First-principles data

According to DFT (PBEsol), WIrO4 (Cmmm) has a min. optical phonon freq. at Γ (imag. as negative) of 113.9 1/cm.

At the DFT (PBEsol) level, a WCu5(10-10) slab (P6322) (7.7 Å film) shows an electronic density of states near the Fermi level (within about 0.2 eV) of 0.826 states/eV per atom.

At the DFT (PBE) level, CsCl-type ScAg shows an electronic density of states near the Fermi level (within about 0.4 eV) of 0.990 states/eV per atom.

At the PBE+D3(BJ) level, InTe (P63/mmc) shows an a of 4.317 Å and a c-axis length of 17.57 Å.

At the r2SCAN meta-GGA level, Al3PAs2 (P3m1) shows an electron effective mass m* of 0.32 m_0.

At the DFT (PBEsol) level, a CoCu(100) slab (C2/m) (10.1 Å film) shows an electronic density of states near the Fermi level (within about 0.2 eV) of 0.959 states/eV per atom, a spin polarisation in the vicinity of the Fermi level of -64.20 % and a largest single-site spin moment (m_max) of 1.648 μ_B.

At the r2SCAN meta-GGA level, a (010) film of LaBO3 (about 8 Å thick, with S for the outermost O) shows an electron affinity (EA) of 3.26 eV.

At the PET-MAD-S 1.6 (machine-learned potential) level, neutral H_i in ZrTaCN (R3m) (28-atom cell, from the pure elements) shows a defect formation enthalpy ΔHf of 1.32 eV.

At the r2SCAN meta-GGA level, Al_Sn in rocksalt SnP (Fm-3m) (1 in 16) shows an electronic density of states near the Fermi level (within about 0.4 eV) of 0.300 states/eV per atom.

At the SevenNet-0 (machine-learned potential) level, the (11-20) surface of GaAlNAs (P3m1) (5.4 Å film) shows a surface energy σ of 0.28 J/m^2.

At the DFT (PBE) level, Ge_Si in B27 TiSi (6.25% Ge) shows an a of 6.553 Å, a cell length b of 3.655 Å, a c-axis length of 5.019 Å, an average distance from the dopant site to its 9 nearest neighbors of 2.619 Å and a change in average atomic volume of 0.530 %.

According to HSE06@PBE, In3GaSe2S2 (P3m1) has a calculated band gap of 1.11 eV.